DFT results

Calculations on an O atom (bonded to 2 In and 1 Zn at 1.97 to 2.06 Å) in InGaZnO4 in a low-density amorphous state at 5.24 g/cm³ (quenched sample no. 7, free of defects) with HSE06 on r²SCAN geometries (remark: such values missed their lab check; a learned potential made the glass) yield a NQCC C_Q for ¹⁷O of 3.18 MHz.